DFT results

We ran r2SCAN-D4//ωB97X-D3(BJ) on gaseous Pt(OOH)F5 (remark: the singlet is spin-contaminated, so the true gap may be twice this; a species has a lower, rearranged form; strong spin-orbit coupling is left out) and found that its singlet energy relative to the triplet is 4.7 kJ mol⁻¹.
When gaseous Mo(OOH)Cl3 is calculated with r2SCAN-D4//ωB97X-D3(BJ) (remark: the singlet is spin-contaminated, so the true gap may be twice this), the singlet energy relative to the triplet is 39.0 kJ mol⁻¹.
When gaseous MoClF3 is calculated with ωB97M-V//ωB97X-D3(BJ) (remark: the singlet is spin-contaminated, so the true gap may be twice this), the singlet energy relative to the triplet is 37.1 kJ mol⁻¹.
When gaseous Mo(NH2NH)I3 is calculated with r2SCAN-D4//ωB97X-D3(BJ) (remark: the singlet is spin-contaminated, so the true gap may be twice this), the singlet energy relative to the triplet is 37.3 kJ mol⁻¹.
We ran PW6B95-D3(BJ)//ωB97X-V on gaseous Re(C2H5)Cl4 (remark: the singlet is spin-contaminated, so the true gap may be twice this; strong spin-orbit coupling is left out) and found that its singlet energy relative to the triplet is 28.2 kJ mol⁻¹.
We ran ωB97M-V//ωB97X-D3(BJ) on gaseous RhH(OH)Cl3 (remark: a species has a lower, rearranged form) and found that its singlet energy relative to the triplet is 4.7 kJ mol⁻¹.
We ran ωB97M-V//ωB97X-D3(BJ) on gaseous Mo(CH2CHCHCH2)2 and found that its singlet energy relative to the triplet is 16.9 kJ mol⁻¹.
We ran PW6B95-D3(BJ)//ωB97X-D3(BJ) on gaseous Ni(SiH3)(dmap) (dmap: 1-dimethylamino-2-propoxide) (remark: the singlet is spin-contaminated, so the true gap may be twice this) and found that its singlet energy relative to the triplet is 30.0 kJ mol⁻¹.
We ran PW6B95-D3(BJ)//ωB97X-D3(BJ) on gaseous Ni(N(CH3)2)Cl (remark: the singlet is spin-contaminated, so the true gap may be twice this) and found that its singlet energy relative to the triplet is 32.3 kJ mol⁻¹.
We ran r2SCAN-D4//ωB97X-D3(BJ) on gaseous Mo(NH2NH)Br3 (remark: the singlet is spin-contaminated, so the true gap may be twice this) and found that its singlet energy relative to the triplet is 38.9 kJ mol⁻¹.